Calculated properties

## Ag3P11 (Cm)
r²SCAN results
electron-phonon coupling strength calculated with r2SCAN at a hole concentration of 0.05 per atom: 0.599
r2SCAN logarithmically averaged phonon energy ħω_log at a doping of 0.05 holes per atom: 11.0 meV
T_c (anisotropic, r2SCAN, 0.05 holes/atom): 2.6 K
superconducting T_c at 0.05 holes/atom (r2SCAN): 2.3 K

## GdAsTe (Pnma)
HSE results
computed E_g: 0.51 eV

## Mg2Na3SbO6 (C2/m)
r²SCAN+rVV10 results
shear modulus: 79 GPa
Young modulus: 192 GPa

## Hf6C5N (C2/m)
r²SCAN results
shear modulus: 205 GPa
Young modulus: 485 GPa

## BeZn3Te4 (I-42m), temperature: 300, grain: 50
r²SCAN results
max. principal κ_L (300 K, BTE, r2SCAN): 14.90 W/m-K
isotope-pure κ_ph at T = 300 K, averaged over directions (BTE, r2SCAN): 15.10 W/m-K
4-phonon to total scattering rate ratio for heat-carrying modes (phonon BTE, r2SCAN, 300 K): 13.4 %
MFP below which phonons contribute 50% of κ_lat at 300 K (r²SCAN, BTE): 285.4 nm
lattice thermal conductivity along the a axis at 300 K from the Boltzmann transport equation with r2SCAN: 14.90 W/m-K
r2SCAN lattice thermal conductivity κ_L in the b direction at 300 K from the phonon Boltzmann equation: 14.90 W/m-K

## Hf2AsO2 (I4/mmm)
r²SCAN results
calculated density: 10.89 g/cm^3
formation energy with respect to competing phases: 149 meV atom⁻¹
cohesive energy per atom: 6.85 eV atom⁻¹
density of states at the Fermi level: 0.10 per eV per atom

## Ti3VMo (P21/m), (10-2) surface
r²SCAN results
electron work function: 3.75 eV

## Zn2Y3Pr (P2_1/m)
r²SCAN, from the optical spectrum results
free-carrier plasma energy: 1.46 eV

## Er2GeO5 (P2_1/c)
r²SCAN results
lattice thermal conductivity along the a axis at 300 K from the Boltzmann transport equation with r2SCAN: 3.03 W/m-K
r2SCAN lattice thermal conductivity κ_L in the b direction at 300 K from the phonon Boltzmann equation: 4.54 W/m-K
κ_L along c at 300 K (r2SCAN-BTE): 3.95 W/m-K
MFP below which phonons contribute 50% of κ_lat at 300 K (r²SCAN, BTE): 52.9 nm
isotope-pure κ_ph at T = 300 K, averaged over directions (BTE, r2SCAN): 3.85 W/m-K
4-phonon to total scattering rate ratio for heat-carrying modes (phonon BTE, r2SCAN, 300 K): 7.3 %

## hexagonal perovskite Ta4Ba5O15
HSE results
lattice thermal conductivity (LTC) along the highest-LTC direction, HSE06-BTE, 300 K: 3.08 W/m-K

## AlInCu2Se2S2 (C2)
r²SCAN results
shear modulus: 29 GPa
Young modulus: 77 GPa

## Bi2WO6 (Pca21), (110) surface
r²SCAN results
remark: perhaps lowered by a distortion
E_surf: 0.67 J/m^2

## HgY3S (Pnma)
r²SCAN results
enthalpy of formation: -1.18 eV atom⁻¹

## BaAu10Pb (I41/amd)
r²SCAN results
shear modulus: 15 GPa
Young modulus: 42 GPa

## CrCu6O8 (Fm-3m)
r²SCAN+U results
V/N: 12.3 Å3/atom

## Ti3MnCo4 (R-3m), (11-20) surface
r²SCAN results
electron work function: 4.43 eV

## ZnBa2O3 (C2/c)
r²SCAN results
enthalpy of formation: -2.46 eV atom⁻¹

## Cu2TeS (P-4m2)
r²SCAN+rVV10 results
V/N: 20.4 Å3/atom

## CuBC4N4 (P-43m)
an optimally tuned hybrid (PBE-based) results
optimally tuned α_SR: 24.5 %
Wannier spread Ω of the orbital used for tuning: 1.67 Å²

## α-MnS (Fm-3m)
Boltzmann equation in r²SCAN results
remark: without scattering by spins
max-to-min anisotropy ratio of the phonon thermal conductivity at 300 K from r²SCAN BTE calculations: 1.00
κ_lat along the lowest-conductivity axis (T = 300 K, BTE, r²SCAN): 5.88 W/m-K
avg. lattice thermal conductivity (LTC) at 300 K with the r2SCAN meta-GGA: 5.88 W/m-K

## ScLiGe2O6 (P2_1/c)
r²SCAN results
V/N: 11.8 Å3/atom

## Sc2CdO2 (I4/mmm)
r²SCAN results
enthalpy of formation: -2.52 eV atom⁻¹

## Ba4SnSb (I41/amd)
r²SCAN+rVV10 results
shear modulus: 10 GPa
Young modulus: 27 GPa

## LaAgTe2 (P21/c)
r²SCAN results
computed E_g: 1.05 eV

## open-framework Si (Si24)
r²SCAN results
net spin moment: 0.00 μB per atom

## (110)-oriented BeMgTe2 surface (I-42d)
r²SCAN+rVV10 results
E_surf: 0.49 J/m^2

## TiLu2O5 (Cmcm)
r²SCAN results
enthalpy of formation: -3.63 eV atom⁻¹

## SnInS3 (P-31m)
Boltzmann equation in r²SCAN+rVV10 results
r2SCAN BTE coherent share of κ_lat at 300 K: 4.21 %
κ_L,max/κ_L,min (r2SCAN+vdW, 300 K): 4.85
κ_lat along the lowest-conductivity axis (T = 300 K, BTE, r²SCAN): 1.17 W/m-K
average frequency-normalised phonon broadening at 300 K from r2SCAN including dispersion interactions: 2.5 %
mean κ_lat at T = 300 K obtained by solving the phonon Boltzmann equation with r2SCAN force constants: 4.18 W/m-K

## TiVC2 (C2/m)
r²SCAN results
net spin moment: 0.00 μB per atom

## Ti3W13 (Amm2)
r²SCAN results
shear modulus: 120 GPa
Young modulus: 315 GPa

## InSeO4H (P-1)
HSE results
enthalpy of formation: -1.16 eV atom⁻¹

## (311)-oriented La2BaO4 surface (Fd-3m)
r²SCAN results
E_surf: 0.83 J/m^2